{"formula": "LiNbO₂ (lithium niobite)", "sg": "P6₃/mmc, no. 194", "case": "Co_Nb defect, substituted fraction x = 1/8", "xc": "r²SCAN", "lattice constant a [Å]": 2.896, "lattice constant c [Å]": 10.39, "mean distance from the doped site to its 6 nearest neighbours [Å]": 2.135, "change in volume per atom [%]": -0.940}
{"formula": "Gd₇O₁₂", "sg": "R3̄, no. 148", "case": "N_O defect (3-fold site), substituted fraction x = 1/24", "xc": "PBEsol", "remark": "doubtful", "lattice constant a [Å]": 10.04, "lattice constant c [Å]": 9.331, "mean distance from the doped site to its 3 nearest neighbours [Å]": 2.375, "change in volume per atom [%]": 0.444}
{"formula": "PbCuF₆", "sg": "P1̄, no. 2", "case": "Au_Cu defect, substituted fraction x = 1/4", "xc": "r²SCAN", "lattice constant a [Å]": 5.092, "lattice constant b [Å]": 5.138, "lattice constant c [Å]": 5.625, "mean distance from the doped site to its 6 nearest neighbours [Å]": 2.230, "change in volume per atom [%]": 3.501}
{"formula": "MgO", "sg": "Fm-3m", "case": "Nb substituting for Mg, 3.7% Nb", "xc": "HSE06", "lattice constant a [Å]": 4.222, "mean distance from the doped site to its 6 nearest neighbours [Å]": 2.212, "change in volume per atom [%]": 1.492}
{"formula": "V₂Ta₅C₇", "sg": "R3̄m, no. 166", "case": "P_C defect (site 4 of 4), 4.76% P-doped", "xc": "r²SCAN", "lattice constant a [Å]": 3.134, "lattice constant c [Å]": 53.13, "mean distance from the doped site to its 6 nearest neighbours [Å]": 2.416, "change in volume per atom [%]": 2.155}
{"formula": "B₄P₂AsSb", "sg": "Pmm2, no. 25", "case": "Ga_B defect (next to 2 P and 2 Sb), substituted fraction x = 1/16", "xc": "r²SCAN", "lattice constant a [Å]": 3.401, "lattice constant b [Å]": 6.847, "lattice constant c [Å]": 4.846, "mean distance from the doped site to its 4 nearest neighbours [Å]": 2.341, "change in volume per atom [%]": 3.633}
{"formula": "Cu₈Si", "sg": "I4/mmm, no. 139", "xc": "r²SCAN", "lattice constant a [Å]": 7.537, "lattice constant c [Å]": 3.649, "density [g/cm³]": 8.595, "mean distance to the nearest neighbour [Å]": 2.496, "shortest distance between two atoms [Å]": 2.487}
{"formula": "TiRuGe", "sg": "Pnma", "xc": "r²SCAN", "lattice constant a [Å]": 6.089, "lattice constant b [Å]": 4.018, "lattice constant c [Å]": 7.400}
{"formula": "1T-PtSe2", "sg": "P-3m1", "case": "Sn substituting for Pt, 1 in 9", "xc": "r²SCAN+D3(BJ)", "lattice constant a [Å]": 3.721, "lattice constant c [Å]": 5.596, "mean distance from the doped site to its 6 nearest neighbours [Å]": 2.667, "change in volume per atom [%]": 6.353}
{"formula": "Al₂Ga₆P₃As₅", "sg": "Pm, no. 6", "xc": "r²SCAN", "lattice constant a [Å]": 7.905, "lattice constant b [Å]": 3.954, "lattice constant c [Å]": 11.18}
{"formula": "AlTi₂C MAX phase", "sg": "P6₃/mmc, no. 194", "case": "Rh_Ti defect, substituted fraction x = 1/16", "xc": "r²SCAN", "lattice constant a [Å]": 3.038, "lattice constant c [Å]": 13.69, "mean distance from the doped site to its 3 nearest neighbours [Å]": 2.188, "change in volume per atom [%]": -1.346}
{"formula": "Ni₃Pt₂Fe₂", "sg": "I4/mmm, no. 139", "case": "Zn_Pt defect, substituted fraction x = 1/10", "xc": "r²SCAN", "lattice constant a [Å]": 2.632, "lattice constant c [Å]": 25.15, "mean distance from the doped site to its 12 nearest neighbours [Å]": 2.639, "change in volume per atom [%]": -0.605}
{"formula": "Al₄In₄As₅Sb₃", "sg": "Cm, no. 8", "case": "Si_Al defect (site 1 of 4), 25% Si-doped", "xc": "r²SCAN", "lattice constant a [Å]": 27.65, "lattice constant b [Å]": 4.426, "lattice constant c [Å]": 7.293, "mean distance from the doped site to its 4 nearest neighbours [Å]": 2.478, "change in volume per atom [%]": -0.321}
{"formula": "SrIr2CuGa4", "sg": "R-3m", "xc": "r²SCAN", "lattice constant a [Å]": 4.238, "lattice constant c [Å]": 27.68, "density [g/cm³]": 9.422, "mean distance to the nearest neighbour [Å]": 2.625, "shortest distance between two atoms [Å]": 2.534}
{"formula": "NaTaN2", "sg": "I-42d", "case": "O substituting for N, 1 in 16", "xc": "r²SCAN", "lattice constant a [Å]": 5.270, "lattice constant c [Å]": 8.984, "mean distance from the doped site to its 2 nearest neighbours [Å]": 1.980, "change in volume per atom [%]": -0.024}
{"formula": "GeSiC₃", "sg": "Cm, no. 8", "xc": "r²SCAN", "lattice constant a [Å]": 10.36, "lattice constant b [Å]": 2.869, "lattice constant c [Å]": 7.647}